## Zr6Zn23 in Fm-3m
r2SCAN results
optical dielectric constant (real part, 633 nm): 4.6
imaginary part of the dielectric constant at a wavelength of 633 nm: 26